Formula; Space group; Case; Method; Result
trigonal NbMoCN; P3m1, #156; -; MACE-MPA-0 (machine-learned potential); bulk modulus 322 GPa
trigonal ordered Sn0.125Ge0.25Si0.625; P3m1, #156; -; PBEsol; density of states within about 0.2 eV of the Fermi level 0.127 states/eV per atom
monoclinic ordered Al0.5Ga1.5O3; Cm, #8; +1.5% biaxial strain in the (001) plane, other dimensions held; PET-MAD-S 1.6+D3(BJ) (machine-learned potential); "energy relative to the unstrained cell 6.171 meV/atom; mean in-plane stress, positive in tension 6.301 GPa"
rhombohedral Ga2Se2Te; R-3m, #166; -; rev-vdW-DF2; energy of formation -0.34 eV/atom